Simulation summary

(2×1)-reconstructed Si₀.₅Ge₀.₅(100) with each dimer atom capped by one H, reaction Ge-H* + Ge2H6 → Ge-GeH2(GeH3)* + H2, 1.22 nm² cell
functional: r2SCAN+rVV10
remark: one random arrangement of the alloy
H-H distance at the transition state (a bond that the reaction forms): 0.82 Å
Ge-Ge distance at the transition state (a bond that the reaction forms): 3.76 Å
Ge-H distance at the transition state (a bond that the reaction breaks, shorter of two): 2.10 Å
Ge-H distance at the transition state (a bond that the reaction breaks, longer of two): 2.26 Å
lower bound on the transition state's imaginary frequency: 360 cm-1
zero-point correction to the transition-state energy (relative to the separated reactants): -0.02 eV